Computed values

Q: What does PBEsol+D3 give for Cs2KP (Fm-3m, #225)?
A: The energy of formation is -0.2 eV/atom.

Q: What does DFT-HSE06 give for InAu2Ce (Fm-3m, #225) (remark: doubtful: it includes the strain energy of another functional's geometry)?
A: The energy of formation is -0.9 eV/atom.

Q: What does DFT-r2SCAN give for NbCd2Ag (P4/mmm)?
A: The energy of formation is 0.0 eV/atom.

Task: estimate the MACE-MPA-0 (machine-learned potential) result for Sc2LaNO2 (P-3m1, #164).
Answer: energy of formation -2.7 eV/atom

Q: What does PET-MAD-S 1.6 (machine-learned potential) give for Sc2GeTe (R3m, #160)?
A: The energy of formation is -1.1 eV/atom.

Q: What does N12 give for HgK2SiS3Se (Cm, #8) (remark: doubtful: it includes the strain energy of another functional's geometry)?
A: The energy of formation is -0.7 eV/atom.

Q: What does optB86b-vdW give for MoCaPb2O6 (C2/m, #12) (remark: doubtful: it includes the strain energy of another functional's geometry)?
A: The energy of formation is -2.1 eV/atom.

Q: What does mBEEF give for ZnHg2SnS4 (I-42m, #121)?
A: The energy of formation is -0.3 eV/atom.

Q: What does revTPSS give for Al2Au3Ta (P4/mmm, #123)?
A: The energy of formation is -0.2 eV/atom.

Q: What does PET-MAD-S 1.6 (machine-learned potential) give for ZnLi4As2 (R-3m, #166)?
A: The energy of formation is -0.7 eV/atom.

Q: What does PET-OMat-S (machine-learned potential) give for ZnMgTe2 (Pmn2_1, #31)?
A: The energy of formation is -0.7 eV/atom.

Q: What does DFT-PBEsol give for AlZn2Ba2 (Immm, #71)?
A: The energy of formation is -0.2 eV/atom.